Computed values

PBEsol (partly with r2SCAN force constants) + T-matrix gives Bi substituting for C in beta-SiC (defect charge of +1) (remark: not checked against measurements; the defect's scattering is probably a little low; a weak resonance can come from the cell's size) a phonon frequency at the scattering resonance of 2.9 THz.
r2SCAN + T-matrix gives Bi on Mg's site in MgO (space group Fm-3m) (charge +1) (remark: not checked against measurements; the defect's scattering is probably a little low; a weak resonance can come from the cell's size) a phonon frequency at the scattering resonance of 3.2 THz.